Computed values

At the hybrid DFT (HSE06) level, a hydrogen-on-oxygen substitution in a-Ta28.57O71.43 (mean over sites) (remark: this method missed its lab check; a learned potential made the glass; only 3 of 6 sites gave a value) shows a vertical defect level above Ev, charge state -1 to 0 of 3.76 eV and a vertical (Franck–Condon) -1 → 0 transition level below the CBM of 1.18 eV.

According to hybrid DFT (HSE06), a silver interstitial defect in a-Ga40O60 (mean over sites) (remark: this method missed its lab check; a learned potential made the glass; only 3 of 6 sites gave a value) has a vertical defect level above Ev, charge state -1 to 0 of 2.03 eV and a vertical (Franck–Condon) -1 → 0 transition level below the CBM of 1.70 eV.

At the hybrid DFT (HSE06) level, antisite nitrogen on the oxygen site in a-Si40N40O20 (mean over sites) (remark: this method missed its lab check in oxides; a learned potential made the glass) shows a vertical defect level above Ev, charge state 0 to -1 of 2.66 eV, a vertical (Franck–Condon) 0 → -1 transition level below the CBM of 2.12 eV, a vertical defect level above Ev, charge state -1 to 0 of 0.62 eV and a vertical (Franck–Condon) -1 → 0 transition level below the CBM of 4.15 eV.

According to hybrid DFT (HSE06), a carbon interstitial defect in a-Hf12.5Al25O62.5 (mean over sites) (remark: this method missed its lab check; a learned potential made the glass; only 1 of 6 sites gave a value) has a vertical defect level above Ev, charge state +4 to +3 of 4.85 eV, a vertical (Franck–Condon) +4 → +3 transition level below the CBM of 0.69 eV, a vertical defect level above Ev, charge state -2 to -3 of 6.52 eV and a vertical (Franck–Condon) -2 → -3 transition level below the CBM of -1.01 eV.

At the hybrid DFT (HSE06) level, a silver interstitial defect in a-Si36.36O45.45N18.18 (mean over sites) (remark: this method missed its lab check in oxides; a learned potential made the glass; HSE06 spreads holes too much in silica; only 1 of 6 sites gave a value) shows a vertical defect level above Ev, charge state +2 to +1 of 0.28 eV, a vertical (Franck–Condon) +2 → +1 transition level below the CBM of 4.78 eV, a vertical defect level above Ev, charge state +1 to +2 of -1.81 eV and a vertical (Franck–Condon) +1 → +2 transition level below the CBM of 6.87 eV.

According to hybrid DFT (HSE06), Co on Y's site in amorphous Y2O3 (mean over sites) (remark: this method missed its lab check; a learned potential made the glass) has a vertical defect level above Ev, charge state +1 to 0 of 1.90 eV, a vertical (Franck–Condon) +1 → 0 transition level below the CBM of 3.25 eV, a vertical defect level above Ev, charge state 0 to -1 of 3.14 eV, a vertical (Franck–Condon) 0 → -1 transition level below the CBM of 2.02 eV, a vertical defect level above Ev, charge state -1 to 0 of 0.68 eV and a vertical (Franck–Condon) -1 → 0 transition level below the CBM of 4.47 eV.

At the hybrid DFT (HSE06) level, a sulfur-on-hafnium substitution in a-Hf33.33O66.67 (mean over sites) (remark: this method missed its lab check; a learned potential made the glass) shows a vertical defect level above Ev, charge state +1 to 0 of 3.05 eV, a vertical (Franck–Condon) +1 → 0 transition level below the CBM of 2.57 eV, a vertical defect level above Ev, charge state -1 to 0 of 0.88 eV and a vertical (Franck–Condon) -1 → 0 transition level below the CBM of 4.73 eV.

At the hybrid DFT (HSE06) level, an osmium-on-magnesium substitution in a-Mg14.29Al28.57O57.14 (mean over sites) (remark: this method missed its lab check; a learned potential made the glass) shows a vertical defect level above Ev, charge state +3 to +2 of 2.05 eV, a vertical (Franck–Condon) +3 → +2 transition level below the CBM of 3.12 eV, a vertical defect level above Ev, charge state +2 to +1 of 3.44 eV, a vertical (Franck–Condon) +2 → +1 transition level below the CBM of 1.74 eV, a vertical defect level above Ev, charge state +1 to +2 of 0.78 eV and a vertical (Franck–Condon) +1 → +2 transition level below the CBM of 4.40 eV.

At the hybrid DFT (HSE06) level, Co on Ga's site in amorphous InGaZnO4 (mean over sites) (remark: this method missed its lab check; a learned potential made the glass; only 3 of 6 sites gave a value; often inside a band) shows a vertical defect level above Ev, charge state 0 to -1 of 3.09 eV and a vertical (Franck–Condon) 0 → -1 transition level below the CBM of -0.42 eV.

According to hybrid DFT (HSE06), a beryllium-on-silicon substitution in a-Si42.86N57.14 (mean over sites) (remark: this method missed its lab check in oxides; a learned potential made the glass; only 2 of 6 sites gave a value) has a vertical defect level above Ev, charge state -2 to -1 of 0.66 eV and a vertical (Franck–Condon) -2 → -1 transition level below the CBM of 3.80 eV.

According to hybrid DFT (HSE06), a cadmium-on-aluminum substitution in a-Al40O60 (mean over sites) (remark: this method missed its lab check; a learned potential made the glass; only 2 of 6 sites gave a value) has a vertical defect level above Ev, charge state -1 to 0 of 0.32 eV and a vertical (Franck–Condon) -1 → 0 transition level below the CBM of 5.29 eV.

According to hybrid DFT (HSE06), a strontium-on-silicon substitution in a-Si33.33O66.67 (mean over sites) (remark: this method missed its lab check; a learned potential made the glass; HSE06 spreads holes too much in silica) has a vertical defect level above Ev, charge state -1 to 0 of 1.46 eV, a vertical (Franck–Condon) -1 → 0 transition level below the CBM of 6.03 eV, a vertical defect level above Ev, charge state -1 to -2 of 6.20 eV, a vertical (Franck–Condon) -1 → -2 transition level below the CBM of 1.30 eV, a vertical defect level above Ev, charge state -2 to -1 of 2.46 eV and a vertical (Franck–Condon) -2 → -1 transition level below the CBM of 5.03 eV.

According to hybrid DFT (HSE06), a hydrogen-on-nitrogen substitution in a-Al50N50 (mean over sites) (remark: this method missed its lab check in oxides; a learned potential made the glass; only 1 of 6 sites gave a value) has a vertical defect level above Ev, charge state +2 to +1 of 3.08 eV, a vertical (Franck–Condon) +2 → +1 transition level below the CBM of 0.52 eV, a vertical defect level above Ev, charge state -1 to 0 of 2.86 eV and a vertical (Franck–Condon) -1 → 0 transition level below the CBM of 0.75 eV.

At the hybrid DFT (HSE06) level, antisite silicon on the oxygen site in a-La18.18Si18.18O63.64 (mean over sites) (remark: this method missed its lab check; a learned potential made the glass; often inside a band) shows a vertical defect level above Ev, charge state 0 to -1 of 6.04 eV and a vertical (Franck–Condon) 0 → -1 transition level below the CBM of -0.32 eV.

At the hybrid DFT (HSE06) level, a rhenium-on-zirconium substitution in a-Zr33.33O66.67 (mean over sites) (remark: this method missed its lab check; a learned potential made the glass) shows a vertical defect level above Ev, charge state +3 to +2 of 2.76 eV, a vertical (Franck–Condon) +3 → +2 transition level below the CBM of 2.45 eV, a vertical defect level above Ev, charge state +2 to +3 of 0.68 eV, a vertical (Franck–Condon) +2 → +3 transition level below the CBM of 4.53 eV, a vertical defect level above Ev, charge state +2 to +1 of 3.64 eV and a vertical (Franck–Condon) +2 → +1 transition level below the CBM of 1.57 eV.

At the hybrid DFT (HSE06) level, a silicon-on-hafnium substitution in a-La18.18Hf18.18O63.64 (mean over sites) (remark: this method missed its lab check; a learned potential made the glass; only 3 of 6 sites gave a value) shows a vertical defect level above Ev, charge state +1 to 0 of 2.75 eV and a vertical (Franck–Condon) +1 → 0 transition level below the CBM of 2.58 eV.

At the hybrid DFT (HSE06) level, interstitial H in amorphous HfSiO4 (mean over sites) (remark: this method missed its lab check; a learned potential made the glass; only 2 of 12 sites gave a value) shows a vertical defect level above Ev, charge state 0 to -1 of 5.34 eV and a vertical (Franck–Condon) 0 → -1 transition level below the CBM of 0.59 eV.

At the hybrid DFT (HSE06) level, a bromine-on-oxygen substitution in a-Sc40O60 (mean over sites) (remark: this method missed its lab check; a learned potential made the glass; only 2 of 5 sites gave a value) shows a vertical defect level above Ev, charge state -1 to 0 of 4.36 eV and a vertical (Franck–Condon) -1 → 0 transition level below the CBM of 1.13 eV.

According to hybrid DFT (HSE06), a niobium-on-lanthanum substitution in a-La40O60 (mean over sites) (remark: this method missed its lab check; a learned potential made the glass; only 2 of 6 sites gave a value) has a vertical defect level above Ev, charge state +2 to +1 of 4.81 eV, a vertical (Franck–Condon) +2 → +1 transition level below the CBM of 0.06 eV, a vertical defect level above Ev, charge state +1 to 0 of 4.46 eV and a vertical (Franck–Condon) +1 → 0 transition level below the CBM of 0.29 eV.

According to hybrid DFT (HSE06), a tin-on-silicon substitution in a-Hf18.18Si18.18O45.45N18.18 (mean over sites) (remark: this method missed its lab check in oxides; a learned potential made the glass) has a vertical defect level above Ev, charge state -1 to 0 of 1.34 eV, a vertical (Franck–Condon) -1 → 0 transition level below the CBM of 3.05 eV, a vertical defect level above Ev, charge state -2 to -1 of 0.96 eV and a vertical (Franck–Condon) -2 → -1 transition level below the CBM of 3.38 eV.

At the hybrid DFT (HSE06) level, a vanadium-on-aluminum substitution in a-La20Al20O60 (mean over sites) (remark: this method missed its lab check; a learned potential made the glass) shows a vertical defect level above Ev, charge state 0 to +1 of 1.48 eV, a vertical (Franck–Condon) 0 → +1 transition level below the CBM of 3.79 eV, a vertical defect level above Ev, charge state -1 to 0 of 2.75 eV and a vertical (Franck–Condon) -1 → 0 transition level below the CBM of 2.51 eV.

According to hybrid DFT (HSE06), C on N's site in amorphous Al3O3N (mean over sites) (remark: this method missed its lab check in oxides; a learned potential made the glass) has a vertical defect level above Ev, charge state +2 to +1 of 2.83 eV, a vertical (Franck–Condon) +2 → +1 transition level below the CBM of 1.74 eV, a vertical defect level above Ev, charge state 0 to -1 of 3.54 eV, a vertical (Franck–Condon) 0 → -1 transition level below the CBM of 1.03 eV, a vertical defect level above Ev, charge state -1 to 0 of 0.77 eV and a vertical (Franck–Condon) -1 → 0 transition level below the CBM of 3.80 eV.

According to hybrid DFT (HSE06), electrons trapped by the film itself in a-Al25Si12.5O62.5 (mean over sites) (remark: this method missed its lab check; a learned potential made the glass; HSE06 spreads holes too much in silica; only 2 of 6 sites gave a value) has a vertical defect level above Ev, charge state -1 to -2 of 6.82 eV and a vertical (Franck–Condon) -1 → -2 transition level below the CBM of -1.19 eV.

At the hybrid DFT (HSE06) level, antisite zirconium on the aluminum site in a-Zr18.18Al18.18O63.64 (mean over sites) (remark: this method missed its lab check; a learned potential made the glass; only 2 of 6 sites gave a value) shows a vertical defect level above Ev, charge state -1 to 0 of 3.20 eV and a vertical (Franck–Condon) -1 → 0 transition level below the CBM of 1.82 eV.

According to hybrid DFT (HSE06), a carbon interstitial defect in a-In40O60 (mean over sites) (remark: this method missed its lab check; a learned potential made the glass; only 1 of 5 sites gave a value) has a vertical defect level above Ev, charge state -1 to 0 of 1.49 eV and a vertical (Franck–Condon) -1 → 0 transition level below the CBM of 0.71 eV.